Simulation summary

Q: What does r²SCAN on HSE06 geometries give for a nitrogen-on-oxygen substitution (N_O) in bixbyite In2O3 (charge 0, spin 1/2, about C1 symmetry, nucleus: In with 5 O at 2.10 to 2.21 Å and 1 N at 2.48 Å, 2.48 Å from the atom with the most spin)?
A: The CQ(¹¹⁵In) is -107 MHz and the local spin population from Voronoi analysis is 0.015 electrons.

Task: estimate the HSE06 ΔSCF on r²SCAN+rVV10 geometries result for a surface Si atom (bonded to 3 O, and to C of the adsorbate; 1.0 Å below the adsorbate-free surface's top heavy atom) beside reacted CF2 (turned into CHF2O (with OH from the slab, on Si)) on SiO2(0001) (α-quartz, 9.7 geminal silanols/nm²) (areal coverage of 0.70 per square nanometer) (remark: its lab check passed, but had no case like this; other products may be lower).
Answer: Si 2p3/2 binding energy (referenced to the vacuum level of the adsorbate-free surface, calibrated to one measured line) 108.37 eV and Si 2p3/2 BE shift from the substrate signal -0.37 eV

Task: estimate the ωB97M-V//ωB97X-D3(BJ) result for the gas-phase dissociation SeCl(OiPr)⁺ → SeCl⁺ + OiPr (remark: not checked against measurements; the ion is at best metastable).
Answer: E_diss at 0 K 3.25 eV

Q: What does r²SCAN-D4//ωB97X-D3(BJ) give for the gas-phase dissociation HfCpF3 → HfF3 + Cp (remark: not checked against measurements)?
A: The dissociation energy at 0 K is 4.20 eV.

Task: estimate the r2SCAN result for an O atom (bonded to 1 In, 1 Ga and 1 Zn; 2.74 Å from the defect) (the lower in shift of 2 such) at an O vacancy (charge +2; the missing O was bonded to 1 In and 2 Ga; nearest metals In at 2.0 Å, Ga at 2.6 Å, Ga at 2.7 Å, Zn at 3.1 Å and Zn at 3.3 Å) in amorphous In-Ga-Zn oxide (In:Ga:Zn = 2:1:1) (remark: not checked against measurements; a learned potential made the glass; without the cell's charged background, about 0.2 eV higher per unit of positive charge; with the core hole its sign may differ).
Answer: initial-state oxygen 1s core-electron binding energy minus its mean value in the film without defects 0.05 eV and initial-state chemical shift of the O 1s XPS binding energy from the same atom's defect-free value 0.39 eV

Task: estimate the HSE06 + Boltzmann transport with a constant relaxation time result for TaNiAs (Pnma) (at the r2SCAN equilibrium geometry, lattice constants ordered b < a < c) (remark: the same calculation in r2SCAN missed its lab check on Hall coefficients for a constant mean free path; a component's sign depends on the scattering that is assumed).
Answer: low-field ordinary Hall constant at 295 K for a field applied along the a direction (positive if hole-like) 23.0 ×10⁻¹⁰ m³/C, ordinary RH (B ∥ b, B → 0, 295 K) 61.0 ×10⁻¹⁰ m³/C, ordinary part of the weak-field Hall coefficient at 295 K for H//c (RH < 0 if electron-like) -6.96 ×10⁻¹⁰ m³/C and directional mean of the ordinary Hall coefficient for ωcτ ≪ 1 at 295 K (RH < 0 for electrons) 25.7 ×10⁻¹⁰ m³/C

Q: What does HISS give for O vacancy near the amorphous SiO2/amorphous InGaZnO4 interface (model 2) (site in the amorphous InGaZnO4 film, 4.2 Å off interface 1, CN = 3 (Ga)) (remark: one site in one model; a metastable level in HSE06; the glass itself may hold the carrier; the same calculation in HSE06 missed its lab check)?
A: The Et − Ev (+1/0), a-InGaZnO4 is 2.86 eV.

Q: What does r2SCAN give for an interstitial Cd atom in OSG (SiCOH) with two methyl groups per three Si atoms (q = +2, midgap Fermi level, mean over the most stable site in each supercell) (remark: not checked against measurements; the glass is a bond-switching model)?
A: The dissolution energy relative to bulk Cd is 3.52 eV and the solution energy with a gas-phase Cd atom as reference is 2.45 eV.